Computed values

crystal, space group, system, theory, remark, E_form [eV]
MnCu2O5, C2/m, "neutral O vacancy (2-fold site), 32-atom cell, from the pure elements", r²SCAN+rVV10, doubtful: it includes the strain energy of another functional's geometry, 2.00